Computed values

## GdZnAlGe2 (P3m1), (0001) surface
r2SCAN meta-GGA results
γ_surf: 0.90 J/m²

## tetragonal In4GeSb2Te(110) (No. 121)
r2SCAN meta-GGA results
γ_surf: 0.45 J/m²

## Sr2Mg3H10 (C2/m), (100) surface
r2SCAN meta-GGA results
γ_surf: 0.59 J/m²

## orthorhombic Ba2Ag2O5(001) (No. 33)
r2SCAN+U+rVV10 results
γ_surf: 0.66 J/m²

## tetragonal Li2CdGeSe4(211) (No. 82)
r2SCAN meta-GGA results
γ_surf: 0.47 J/m²

## tetragonal CaHgZn2Te4(102) (No. 121)
r2SCAN+rVV10 results
γ_surf: 0.31 J/m²

## tetragonal BaSiP2(211) (No. 122)
r2SCAN meta-GGA results
γ_surf: 0.73 J/m²

## hexagonal ThCu2Sn(10-12) (No. 194)
r2SCAN meta-GGA results
γ_surf: 1.34 J/m²

## tsumgallite (GaO(OH)), (100) face
r2SCAN meta-GGA results
γ_surf: 0.61 J/m²

## orthorhombic GdCoAl4(112) (No. 63)
r2SCAN meta-GGA results
γ_surf: 1.53 J/m²

## YScO2(O2) (Cm), (010) surface
r2SCAN meta-GGA results
γ_surf: 1.37 J/m²

## tetragonal LaPdCuGa2(112) (No. 129)
r2SCAN meta-GGA results
γ_surf: 1.13 J/m²

## tetragonal BeGeP2(100) (No. 122)
r2SCAN meta-GGA results
γ_surf: 1.18 J/m²

## monoclinic NaYO2(24-1) (No. 15)
r2SCAN meta-GGA results
γ_surf: 0.84 J/m²

## cubic LaTiO3 (Pm-3m), (210) surface
r2SCAN meta-GGA results
γ_surf: 1.36 J/m²

## orthorhombic KGe2N3(110) (No. 36)
r2SCAN meta-GGA results
γ_surf: 0.91 J/m²